DFT results

(0001) face of alpha-quartz SiO₂ bearing 9.7 geminal silanols per square nanometer, etch step (*O)2SiF2 + CH2F2(g) → (*O)SiF3 + *OCH2F (CH2F2 breaking the Si-O back bond), in-plane cell area of 1.44 nm²
functional: r²SCAN+rVV10
outward dipole moment of the cell with the products adsorbed, relative to the unreacted surface: -0.12 e Å

melt-quenched amorphous InGaZnO₄ (quench rate 3 K/ps), O atom (bonded to 1 Ga and 2 Zn; 2.43 Å from the defect) at interstitial H (charge +1; as a hydroxyl; nearest metals Zn at 2.4 Å, In at 2.7 Å, Zn at 2.9 Å, Ga at 3.0 Å and Zn at 3.0 Å)
functional: LAK on r²SCAN geometries
remark: such values missed their lab check; a learned potential made the glass; includes a lasting rearrangement of the glass
¹⁷O NMR quadrupolar coupling parameter C_Q: -4.71 MHz

clean Mo(110) surface, reaction MoO2Cl2 → MoO2Cl* + Cl* at a full inhibitor layer of phenol (bound by phenol → C6H5O* + ½ H2; 2.6 per nm²), lateral cell area 1.54 nm², under 10 Pa of gas
functional: transition-state theory on rev-vdW-DF2//r²SCAN+rVV10
remark: not checked against measurements; from a constrained structure, not a true saddle; with estimated vibrations
log10 of the forward rate constant from the adsorbed state (s⁻¹) at 400 °C: 6.0

m-hafnia, F-F pair (F_O–F_O), charge -1, spin 1/2, on the O site with 3 Hf at a mean 2.08 Å and the O site with 3 Hf at a mean 2.08 Å, about C1 symmetry, nucleus: Hf with 6 O at 2.03 to 2.39 Å and 1 F at 2.33 Å, 3.56 Å from the atom with the most spin
functional: HSE06 hybrid DFT
remark: hardly checked against measurements for such a metal; the orbital term is left out, and may be large; the isotropic part lacks core polarization
isotropic component of the ¹⁷⁷Hf hyperfine tensor: -34.6 MHz
axial hyperfine constant b of hafnium-177 with A∥ = a + 2b: -1.37 MHz

In-Ga-Zn oxide (amorphous, 5:1:3 metal atomic ratio), O atom (bonded to 2 In and 1 Zn at 1.98 to 2.12 Å), quenched, defect-free, sample ID 4
functional: HSE06 on r²SCAN geometries
remark: such values missed their lab check; a learned potential made the glass
¹⁷O NMR quadrupolar coupling parameter C_Q: 5.92 MHz

amorphous Si₃N₄ film surface with NH₂ and NH site densities of 4.3 and 4.3 nm⁻², respectively, reaction BuCCH → C6H10* (in which the surface's Si-N bond parts; BuCCH = 1-hexyne), supercell area of 1.16 nm²
functional: r²SCAN+rVV10
remark: this method missed its lab check on barriers; its edge-sharing tetrahedra may be unusually reactive; one patch of a glass that a learned potential made; the slab has a lower form
energy barrier with respect to the adsorbed state: 2.25 eV
ETS relative to the separated reactants: 1.45 eV

(2×2) phase of oxygen on Ru(0001) (0.25 monolayer, threefold hcp sites) after chlorine adsorption to a coverage of 15.9 atoms nm⁻², cell area 1.01 nm²
functional: r²SCAN+rVV10
remark: a rebuilt layer, which a real surface needn't reach; from a provisional projection
mean Ru–Ru back-bond ICOHP before modification (intact bonds, lifted surface Ru bonded to 6 added Cl): -1.40 eV
⟨ICOHP⟩ of intact backbonds to Ru after modification (lifted surface Ru bound to 6 added Cl): -0.92 eV